First-principles data

formula & space group & system & theory & remark & surface energy [J/m2] & measured \\
\hline
Ba2SnBi2 & Immm & (001) surface, 10.2 Å film & HISS & doubtful: it includes the strain energy of another functional's geometry & 0.69 & - \\
Sr$_{4}$AuGa & P4/mmm & (110) surface, 5.4 Å slab & PET-OMat-S (machine-learned potential) & - & 0.35 & - \\
TiTaMo3 & Fmm2 & (010) surface, 9.1 Å film & PET-MAD-S 1.6 (machine-learned potential) & - & 2.64 & - \\
GaAs & P4$_{2}$/mnm & (100) surface, 10.4 Å slab & PBEsol & - & 0.44 & GaAs (F-43m): surface energy = 0.76 J/m² ((110) face, fracture surface energy) \\
MgAgF$_{4}$ & P2$_{1}$/c & (001) surface, 13.5 Å slab & PBEsol & - & 0.51 & - \\
In$_{5}$GaAs$_{2}$Sb$_{4}$ & C2 & (100) surface, 13.4 Å slab & HISS & doubtful: it includes the strain energy of another functional's geometry & 0.49 & - \\
CaMn$_{4}$Ge$_{6}$ & I-42m & (001) surface, 4.4 Å slab & PBEsol & - & 1.52 & - \\
Ca3Zn2Ge4 & C2/m & (110) surface, 11.7 Å film & r²SCAN & - & 0.79 & - \\
Zr5FePt2 & Pbam & (010) surface, 10.3 Å film & r²SCAN & - & 1.72 & - \\
MgScHf & P4/nmm & (100) surface, 7.9 Å slab & BEEF-vdW & doubtful: it includes the strain energy of another functional's geometry & 1.44 & - \\
FeRh$_{2}$In & Fm-3m & (110) surface, 6.5 Å slab & r²SCAN+rVV10 & doubtful: it includes the strain energy of another functional's geometry & 1.96 & - \\
PuCu$_{2}$Si$_{2}$ & I4/mmm & (100) surface, 7.9 Å slab & LDA & not the ground state; doubtful: it includes the strain energy of another functional's geometry & 1.97 & - \\
YAlCO & P6$_{3}$mc & (11-20) surface, 8.6 Å slab & BEEF-vdW & doubtful: it includes the strain energy of another functional's geometry & 1.72 & - \\
ZrTa$_{3}$Ga$_{2}$ & Fmm2 & (110) surface, 6.7 Å slab & HSE06 & doubtful: it includes the strain energy of another functional's geometry & 2.43 & - \\
Ca3Ni2Ga3 & C2/m & (010) surface, 10.2 Å film & MACE-MPA-0 (machine-learned potential) & - & 1.00 & - \\
RhPt2Zn & R-3m & (10-10) surface, 7.9 Å film & MACE-MPA-0 (machine-learned potential) & - & 1.69 & - \\